Calculated properties

PET-OMat-S (machine-learned potential) gives monoclinic Al12CoNi2 (No. 12) a bulk modulus B0 of 96 GPa.
hybrid DFT (HSE06) gives a trigonal Sn3As2S6(10-11) slab (No. 147) (4.4 Å film) an electron affinity χ of 3.8 eV.
r2SCAN+rVV10 gives a gallium-for-germanium substitution in tetragonal MgAg2GeS4 (No. 82) (1 in 5) a substitution energy of -0.1 eV.
hybrid DFT (HSE06) gives a monoclinic Ga2AlAsSe3(010) slab (No. 8) (9.7 Å film) (remark: doubtful: the cell's symmetry or starting geometry may have kept it from a lower structure) an electron affinity χ of 3.9 eV.
hybrid DFT (HSE06) predicts that the (001) face of monoclinic BaMoO4 (barium molybdate(VI)) (No. 11) (22.4 Å film) has a valence band maximum below the vacuum level of 6.7 eV.
DFT (r2SCAN) predicts that tetragonal Ba3Er2O5Cl2 (No. 139) has a largest local magnetic moment (spin contribution) of 2.923 μB.
hybrid DFT (HSE06) predicts that a rhombohedral ordered InTe0.4Se0.2S0.4(11-20) slab (No. 166) (6.2 Å film) has a D(E) averaged from about 0.2 eV below to about 0.2 eV above EF of 0.131 states/eV per atom.
DFT (PBEsol) predicts that a hafnium-for-lanthanum substitution in rhombohedral BaLa2RuO6 (No. 148) (1 in 8) has an a-axis length of 6.191 Å, a c lattice constant of 13.78 Å, an average distance from the dopant site to its 6 nearest neighbors of 2.124 Å and a relative variation of the volume per atom of -1.899 %.
HISS predicts that a (101) thin film of Nb5Ga3 (about 11 Å thick, with W for the outermost Nb) has an E_vac − EF of 4.5 eV.
DFT (PBEsol) predicts that a tetragonal Rh2MoO6(001) slab (No. 136) (4.5 Å film) has an E_vac − EF of 4.9 eV.
DFT (PBEsol) predicts that tetragonal YZrAs (No. 129) has a formation energy of -1.1 eV/atom.
DFT-LDA gives the (110) surface of Mg2ScZn (P4mm) (8.9 Å film) an E_vac − EF of 3.8 eV.